First-principles data

With r²SCAN, we obtain for orthorhombic Sr2Ni3Sn5 (Ibam) a formation enthalpy of -0.42 eV per atom.

Calculations on tetragonal Ba2CuAu3Sn4 (P-4m2) with r²SCAN yield a formation enthalpy of -0.57 eV per atom.